Task: estimate the DFT (LDA) result for a sheet of VPBr (+1% biaxial strain in its plane) (remark: doubtful).
Answer: work function 4.37 eV

Task: estimate the DFT (PBEsol) result for La2CoSnO6 (P4/mmm) (at 3 GPa).
Answer: change in volume -1.614 %

Task: estimate the DFT (PBEsol) result for BiRuO<sub>3</sub> (R3c) (+2% biaxial strain in the (0001) plane).
Answer: strain normal to the (0001) plane -2.030 %

Task: estimate the DFT (r2SCAN) result for Ni<sub>3</sub>Cu<sub>3</sub>Sn<sub>2</sub> (R-3m) (at 5 GPa).
Answer: calculated band gap 0.00 eV